Computed values

[r2SCAN+rVV10] Sb8Te3 (R-3m), (01-15) surface: surface energy = 0.48 J/m2
[DFT (r2SCAN)] (010) monoclinic Hg2BeTe3 surface (Cc): surface energy = 0.21 J/m2
[DFT-PBEsol] (011) monoclinic Co2GeAs surface (P2_1/c), without spin polarization: surface energy = 1.82 J/m2
[DFT (r2SCAN)] (10-11) hexagonal Zr5Sb3O surface (P6_3/mcm): surface energy = 1.07 J/m2
[r2SCAN+U] PbCuAsO4 (P-1), (110) surface: surface energy = 0.34 J/m2
[r2SCAN+rVV10] orthorhombic aluminum oxyfluoride (AlOF) (Pnma), (210) facet: surface energy = 1.37 J/m2
[r2SCAN+rVV10] (120) tetragonal CdZn4Te5 surface (I-4): surface energy = 0.42 J/m2
[DFT (r2SCAN)] (21-31) rhombohedral Bi6MgO12 surface (R-3) (remark: perhaps lowered by a distortion): surface energy = 0.17 J/m2
[r2SCAN+rVV10] (150) orthorhombic CaAu surface (Cmcm): surface energy = 0.89 J/m2
[DFT (r2SCAN)] (110) monoclinic VW2Mo2 surface (C2/m): surface energy = 3.49 J/m2
[DFT (r2SCAN)] (20-23) hexagonal YPt2In surface (P6_3/mmc): surface energy = 1.33 J/m2
[r2SCAN+rVV10] (001) tetragonal Ba2HfS4 surface (I4/mmm): surface energy = 0.49 J/m2
[r2SCAN+rVV10] (20-1) monoclinic Cu2ScTe3 surface (C2/m): surface energy = 0.35 J/m2
[r2SCAN+rVV10] BaY2ZnO5 (Pnma), (112) surface: surface energy = 1.39 J/m2
[r2SCAN+rVV10] (21-31) rhombohedral Fe12As5 surface (R32): surface energy = 1.50 J/m2
[DFT (r2SCAN)] Rb3NaTe2 (Pmn21), (120) surface: surface energy = 0.23 J/m2
[DFT (r2SCAN)] SrSc2O4 (Pnma), (001) surface: surface energy = 1.22 J/m2
[DFT (r2SCAN)] (110) orthorhombic CaFe3O5 surface (Cmcm): surface energy = 1.03 J/m2
[DFT (r2SCAN)] (010) orthorhombic BaPt surface (Cmcm): surface energy = 0.40 J/m2
[r2SCAN+rVV10] AgCu2SbS4 (I-42m), (112) surface: surface energy = 0.49 J/m2
[DFT (r2SCAN)] HfGaGe (Cmcm), (021) surface: surface energy = 1.38 J/m2
[DFT (r2SCAN)] (11-2) monoclinic MgSbF5 surface (C2/c): surface energy = 0.40 J/m2
[DFT (r2SCAN)] (11-20) rhombohedral barium titanate surface: surface energy = 1.16 J/m2
[DFT (r2SCAN)] (011) orthorhombic Y2HfO5 surface (Cmcm): surface energy = 1.13 J/m2
[DFT (r2SCAN)] (132) β-yttrium disilicate surface (C2/m): surface energy = 1.25 J/m2
[r2SCAN+rVV10] LaGaSe2 (Pm), (001) surface (remark: may be polar): surface energy = 0.78 J/m2
[DFT (r2SCAN)] (10-2) triclinic Ag3Au2 surface (P-1): surface energy = 0.92 J/m2
[DFT (r2SCAN)] (110) orthorhombic Na3AlAs2 surface (Ibam): surface energy = 0.49 J/m2
[DFT (r2SCAN)] (131) monoclinic Ti6N5 surface (C2/m): surface energy = 1.64 J/m2
[DFT (r2SCAN)] (100) tetragonal CuGaSnS4 surface (I-4): surface energy = 0.58 J/m2
[r2SCAN+rVV10] (10-17) rhombohedral Y8CN3 surface (R-3m): surface energy = 1.65 J/m2
[DFT (r2SCAN)] Ca5Au2N4 (P4/ncc), (100) surface (remark: may be polar): surface energy = 0.88 J/m2